We ran r2SCAN on Hf3N7TiZr3 in I4mm and found that its density of states within about 0.4 eV of the Fermi level is 0.336 states/eV per atom.
When neutral La_Cu in CuLa4Zn in P4/mmm (24-atom cell) is calculated with r2SCAN+SOC, the density of states within about 0.4 eV of the Fermi level is 1.122 states/eV per atom.